Calculated properties

| Crystal | Space group | System | Method | Result |
|---|---|---|---|---|
| BaMn2NAs | I4mm | - | LDA | electronic DOS in a window of about ±0.2 eV centered on the Fermi energy 0.624 states/eV per atom; degree of spin polarisation around EF -23.71 %; maximum local spin moment 1.207 Bohr magnetons |
| W2Si3C5 | P3m1 | - | HSE06 | electronic DOS in a window of about ±0.2 eV centered on the Fermi energy 0.268 states/eV per atom |
| Cu2Sb | Fm-3m | - | r²SCAN+D3(BJ)-ATM | electronic DOS in a window of about ±0.2 eV centered on the Fermi energy 0.355 states/eV per atom; avg. Fermi velocity vF 9.491 10⁵ m/s |
| Ba2SnGe | Amm2 | - | v2-sregTM | electronic DOS in a window of about ±0.2 eV centered on the Fermi energy 0.391 states/eV per atom; avg. Fermi velocity vF 2.870 10⁵ m/s |
| IrCu2Al | I4/mmm | on the lattice of NiCu2Al | LDA | electronic DOS in a window of about ±0.2 eV centered on the Fermi energy 0.450 states/eV per atom; avg. Fermi velocity vF 5.652 10⁵ m/s |
| BaPtCd3 | I4mm | - | HSE06 | electronic DOS in a window of about ±0.2 eV centered on the Fermi energy 0.407 states/eV per atom |
| SrNi2Si2N | I4/mmm | +2% uniaxial strain along [100] | HSE06 | electronic DOS in a window of about ±0.2 eV centered on the Fermi energy 0.237 states/eV per atom; total energy per atom referenced to zero strain 1.653 meV atom⁻¹; σ_uniaxial (tensile > 0) 1.967 GPa |
| ZrGe2 | Fddd | on the lattice of TaGe2 | r2SCAN | electronic DOS in a window of about ±0.2 eV centered on the Fermi energy 0.281 states/eV per atom |
| D0a NbNi3 | - | +1.6% biaxial strain in the (010) plane | LDA (VWN) | electronic DOS in a window of about ±0.2 eV centered on the Fermi energy 0.652 states/eV per atom |
| TiPt2S2Se4 | P3m1 | -1.5% biaxial strain in the (0001) plane, other dimensions held | r²SCAN+D3(BJ) | electronic DOS in a window of about ±0.2 eV centered on the Fermi energy 0.189 states/eV per atom; total energy per atom referenced to zero strain 6.098 meV atom⁻¹; mean biaxial stress (tension positive) -3.231 GPa |
| ordered Hf0.5Zr0.5W2 | F-43m | - | TPSS | electronic DOS in a window of about ±0.2 eV centered on the Fermi energy 0.426 states/eV per atom |
| MoNi6Al | P4/mmm | - | HSE06 | electronic DOS in a window of about ±0.2 eV centered on the Fermi energy 0.569 states/eV per atom |
| HfTaGaC | P-3m1 | -0.5% biaxial strain in the (11-20) plane | OFR2 | electronic DOS in a window of about ±0.2 eV centered on the Fermi energy 0.291 states/eV per atom |
| Y2IrNi3 | R-3m | - | HSE06 | electronic DOS in a window of about ±0.2 eV centered on the Fermi energy 0.661 states/eV per atom |
| ZrPdAuSn | F-43m | on the lattice of ZrPdCuSn | r2SCAN | electronic DOS in a window of about ±0.2 eV centered on the Fermi energy 0.315 states/eV per atom |
| Ta3RuCN3 | Pm | - | HSE06 | electronic DOS in a window of about ±0.2 eV centered on the Fermi energy 0.039 states/eV per atom |
| SrZn2GeSi | I4mm | - | PBEsol | electronic DOS in a window of about ±0.2 eV centered on the Fermi energy 0.208 states/eV per atom; Drude ħω_p (rms average over x, y and z) 4.018 eV; Drude plasma frequency for light polarized in the basal plane 4.387 eV; free-carrier plasma energy in the c direction 3.152 eV; direction-averaged ρλ 25.36 10⁻¹⁶ Ω m²; resistivity–mean free path product in the basal plane 21.98 10⁻¹⁶ Ω m² |
| BaWO3 | Pm-3m | - | r2SCAN | electronic DOS in a window of about ±0.2 eV centered on the Fermi energy 0.335 states/eV per atom |
| ZnSc3Ru2 | P4/mmm | - | r2SCAN | electronic DOS in a window of about ±0.2 eV centered on the Fermi energy 0.603 states/eV per atom; Drude ħω_p (rms average over x, y and z) 5.776 eV; Drude plasma frequency for light polarized in the basal plane 5.703 eV; free-carrier plasma energy in the c direction 5.920 eV; direction-averaged ρλ 9.081 10⁻¹⁶ Ω m²; resistivity–mean free path product in the basal plane 8.850 10⁻¹⁶ Ω m² |
| BaMgF2 | R-3m | - | LDA | electronic DOS in a window of about ±0.2 eV centered on the Fermi energy 0.115 states/eV per atom; GH 17.64 GPa; Young's modulus (Voigt–Reuss–Hill average) 47.56 GPa; single-crystal elastic constant C11 81.77 GPa; single-crystal elastic constant C12 45.36 GPa; single-crystal elastic constant C13 37.19 GPa |
| RbRaF6 | Pm-3 | +2% uniaxial strain along [001], other dimensions held | mBEEF | electronic DOS in a window of about ±0.2 eV centered on the Fermi energy 1.445 states/eV per atom |
| CaPdAu4 | F-43m | - | LDA | electronic DOS in a window of about ±0.2 eV centered on the Fermi energy 0.213 states/eV per atom |
| ZrAuIn | P63mc | - | HSE06 | electronic DOS in a window of about ±0.2 eV centered on the Fermi energy 0.206 states/eV per atom |
| TiMoP2 | P-3m1 | - | HISS | electronic DOS in a window of about ±0.2 eV centered on the Fermi energy 0.280 states/eV per atom; avg. Fermi velocity vF 4.466 10⁵ m/s |
| B1 ZrN | - | +1.6% biaxial strain in the (110) plane, other dimensions held | LDA | electronic DOS in a window of about ±0.2 eV centered on the Fermi energy 0.329 states/eV per atom; avg. Fermi velocity vF 10.16 10⁵ m/s; total energy per atom referenced to zero strain 11.35 meV atom⁻¹; mean biaxial stress (tension positive) 9.813 GPa |
| SrBi2S6 | P-31m | -1% uniaxial strain along [1-100] | optB86b-vdW | electronic DOS in a window of about ±0.2 eV centered on the Fermi energy 0.366 states/eV per atom |
| Cu2ZrP2 | P-3m1 | +4.5% uniaxial strain along [0001] | PBEsol | electronic DOS in a window of about ±0.2 eV centered on the Fermi energy 0.173 states/eV per atom; total energy per atom referenced to zero strain 17.31 meV atom⁻¹; σ_uniaxial (tensile > 0) 8.105 GPa |
| CuRh2 | P-3m1 | on the lattice of IrRh2 | HSE06 | electronic DOS in a window of about ±0.2 eV centered on the Fermi energy 0.742 states/eV per atom; avg. Fermi velocity vF 5.143 10⁵ m/s |
| HfTaIn4 | P4/mmm | - | r²SCAN-L | electronic DOS in a window of about ±0.2 eV centered on the Fermi energy 0.470 states/eV per atom |
| VCo3Al2 | P4/mmm | -2.4% uniaxial strain along [001] | TASK | electronic DOS in a window of about ±0.2 eV centered on the Fermi energy 0.512 states/eV per atom; degree of spin polarisation around EF 83.63 %; maximum local spin moment 1.041 Bohr magnetons |
| Hf2BSe | R3m | - | AM05 | electronic DOS in a window of about ±0.2 eV centered on the Fermi energy 0.411 states/eV per atom; avg. Fermi velocity vF 4.361 10⁵ m/s |
| LaYMn2Ru2P4 | C222 | - | rev-vdW-DF2 | electronic DOS in a window of about ±0.2 eV centered on the Fermi energy 0.542 states/eV per atom |